the Pt-Al-Sn compound Pt15AlSn4 in P4/mmm, no. 123 was studied in r2SCAN, where its 5d-projected local density of states at the Fermi level per eV per platinum atom equals 0.40, its 3p-projected local density of states at the Fermi level per eV per aluminum atom equals 0.020, its 5s-projected local density of states at the Fermi level per eV per tin atom equals 0.00 and its 5p-projected local density of states at the Fermi level per eV per tin atom equals 0.043.
SrNiCuGe in R3m was studied in r2SCAN, where its 4d-projected local density of states at the Fermi level per eV per strontium atom equals 0.34, its 3d-projected local density of states at the Fermi level per eV per nickel atom equals 0.65, its 3d-projected local density of states at the Fermi level per eV per copper atom equals 0.13, its 4s-projected local density of states at the Fermi level per eV per germanium atom equals 0.025 and its 4p-projected local density of states at the Fermi level per eV per germanium atom equals 0.49.
Within r2SCAN, GaSn2Ge in I-42d is found to have a 4s-projected local density of states at the Fermi level per eV per gallium atom of 0.014, a 4p-projected local density of states at the Fermi level per eV per gallium atom of 0.60, a 5s-projected local density of states at the Fermi level per eV per tin atom of 0.016, a 5p-projected local density of states at the Fermi level per eV per tin atom of 0.51, a 4s-projected local density of states at the Fermi level per eV per germanium atom of 0.015 and a 4p-projected local density of states at the Fermi level per eV per germanium atom of 0.34.
Within r2SCAN, Co2AlGe in P4/mmm is found to have a 3d-projected local density of states at the Fermi level per eV per cobalt atom of 0.34, a 3p-projected local density of states at the Fermi level per eV per aluminum atom of 0.14, a 4s-projected local density of states at the Fermi level per eV per germanium atom of 0.072 and a 4p-projected local density of states at the Fermi level per eV per germanium atom of 0.13.
CrO7P2 in C2, no. 5 was studied in r²SCAN+U, where its 3d-projected local density of states at the Fermi level per eV per chromium atom equals 0.31, its 3p-projected local density of states at the Fermi level per eV per phosphorus atom equals 0.005 and its 2p-projected local density of states at the Fermi level per eV per oxygen atom equals 0.049.
La2FeCoGe2C in Cm was studied in r2SCAN, where its 2p-projected local density of states at the Fermi level per eV per carbon atom equals 0.072.
CuFSe in C2/m, no. 12 was studied in r²SCAN+rVV10, where its 3d-projected local density of states at the Fermi level per eV per copper atom equals 0.42, its 4p-projected local density of states at the Fermi level per eV per selenium atom equals 0.52 and its 2p-projected local density of states at the Fermi level per eV per fluorine atom equals 0.066.
Within r2SCAN, the Ti-Mn-Ru compound Ti6Mn5Ru in Immm, no. 71 is found to have a 3d-projected local density of states at the Fermi level per eV per titanium atom of 0.54, a 3d-projected local density of states at the Fermi level per eV per manganese atom of 0.89 and a 4d-projected local density of states at the Fermi level per eV per ruthenium atom of 0.21.